According to PBEsol, CaCo2O4 [Pnma] has a formation energy of -1.73 eV atom⁻¹.
According to LAK, NaLiTa2S6 [Cmmm] (remark: doubtful: it includes the strain energy of another functional's geometry) has a formation energy of -1.08 eV atom⁻¹.
At the PBE+U level, NaMn4V3O12 [Im-3] shows a formation energy of -2.08 eV atom⁻¹.
According to r2SCAN, V2CP MAX phase has a formation energy of -0.81 eV atom⁻¹.
At the PET-OMAD-S (machine-learned potential) level, a free-standing 2D crystal of GeBiSbSe4 shows a formation energy of -0.26 eV atom⁻¹.
According to revPBE+D3(BJ), Na3K2F5 [R-3m] has a formation energy of -2.92 eV atom⁻¹.
According to r2SCAN, In4B2NSb5 [P3m1] (remark: doubtful: it includes the strain energy of another functional's geometry) has a formation energy of 0.22 eV atom⁻¹.
At the LDA level, Fe2PtPdNi8 [P2/m] (remark: doubtful: it includes the strain energy of another functional's geometry) shows a formation energy of 0.00 eV atom⁻¹.